Cs2Rb2KCuSb2 (#166)
functional: PBEsol
theoretical direct band gap: 0.964 eV

ordered PbSe0.8Te0.2 (#87)
functional: PET-OMat-S (machine-learned potential)
K0: 43 GPa